Computed values

* Ga2Al2NAs3 [P-4m2], +1.5% biaxial strain in the (001) plane: PBEsol threshold energy for strong absorption (10 per micrometer) 1.448 eV, reflectance at 589 nm 31.80 %, index of refraction at 589 nm 3.406, imaginary part of the refractive index at 589 nm 0.750, index of refraction at 193 nm 1.297, imaginary part of the refractive index at 193 nm 2.599
* SrTa2O6 [P4/mmm], +2% biaxial strain in the (001) plane, other dimensions held: PBEsol threshold energy for strong absorption (10 per micrometer) 3.239 eV, reflectance at 589 nm 18.42 %, index of refraction at 589 nm 2.504, imaginary part of the refractive index at 589 nm 0.000, index of refraction at 193 nm 0.920, imaginary part of the refractive index at 193 nm 0.886
* NiCoVSi₃ [R3m], +0.75% uniaxial strain along [1-100]: PBEsol threshold energy for strong absorption (10 per micrometer) 1.109 eV, reflectance at 589 nm 52.28 %, index of refraction at 589 nm 4.668, imaginary part of the refractive index at 589 nm 2.647, index of refraction at 193 nm 1.676, imaginary part of the refractive index at 193 nm 2.692